Computed values

4H-SiC (space group #186), Cl_C defect, 4H polytype, charge 0, spin 1/2, on the hexagonal site of C, about Cs symmetry; PBEsol on HSE06 geometries; total spin population on the C atoms 0.33 electrons; total spin population on the Cl atoms 0.02 electrons; total spin population on the Si atoms 0.65 electrons
diamond (C), F_C defect, charge +2, spin 1/2, about C3v symmetry; PBEsol on HSE06 geometries; total spin population on the C atoms 0.94 electrons; total spin population on the F atoms 0.06 electrons
quartz (SiO2) (space group #154), (C_O + C_Si) complex, charge +1, spin 1/2, about C1 symmetry; HSE06; total spin population on the C atoms 0.68 electrons; total spin population on the O atoms 0.30 electrons; total spin population on the Si atoms 0.02 electrons
c-Si, (C_Si + C_i) complex, charge -1, spin 1/2, about C2v symmetry; PBEsol on HSE06 geometries; total spin population on the C atoms 0.48 electrons; total spin population on the Si atoms 0.52 electrons